First-principles data

SnDy₂S₅ (Pbam) was studied in DFT-HSE06 (remark: 4f levels left out), where its calculated lowest direct bandgap equals 1.03 eV, its calculated E_gap with SO coupling equals 0.97 eV and its calculated spin-orbit-corrected direct band-gap energy equals 1.03 eV. AuPbRbS₂ (Cmme) was studied in r2SCAN+rVV10, where its atomic volume equals 30 Å³/atom.